compound & symmetry & case & method & remark & result \\
\hline
Sc$_{4}$PN$_{3}$ & Pm$\bar{3}$m & - & HSE06 & - & shear modulus (Hill average) 128.6 GPa; Young's modulus (Hill average) 305.6 GPa; highest zone-centre vibration of the computed cell 544.7 cm⁻¹; Poisson's ratio (Hill average) 0.188; longitudinal speed of sound in a polycrystal 9.196 km/s; transverse speed of sound in a polycrystal 5.699 km/s \\
InSn & P4/mmm & - & HSE06 & doubtful & mean Fermi velocity 13.30 10⁵ m/s \\
Mg$_{6}$TeS$_{4}$Se & Cm & - & GGA-PBEsol & - & lowest optical phonon at the zone centre (negative if imaginary) 62.37 cm⁻¹; mean electronic relative permittivity 4.596; long-wavelength refractive index (mean over directions) 2.144 \\
Sc2AsO2 & I4/mmm & - & HSE06 & - & volume 15.2 Å³ per atom \\
Li2CaI4 & C2/m & - & GGA-PBEsol & - & volume 35.2 Å³ per atom \\
Hf$_{2}$AlGe$_{2}$ & C2/m & - & PET-OMAD-S (machine-learned potential) & - & volume 17.4 Å³ per atom \\
W$_{4}$SeTe$_{7}$ & Cm & +1.6% uniaxial strain along [001] & r2SCAN+rVV10 & - & longest distance from Te to its first shell of neighbours 2.751 Å; mean transverse strain -0.302 % \\
KCuCl$_{2}$ & R$\bar{3}$m & -1% biaxial strain in the (0001) plane & WC & - & volume 34.6 Å³ per atom \\